Computed values

crystal  space group  theory  result
Pb2Te3  C2/c  r2SCAN and r2SCAN+rVV10  optical dielectric constant 19.5; ionic permittivity 57.9; refractive index 4.42; double refraction 0.516; normal-incidence reflectance below the band gap 0.398; electronic polarizability 35.0 Å³ per formula unit
Ba2Sr2CaTi5O15  Pm  hybrid DFT (HSE06)  optical dielectric constant 4.91; refractive index 2.22; double refraction 0.071; normal-incidence reflectance below the band gap 0.143; electronic polarizability 41.5 Å³ per formula unit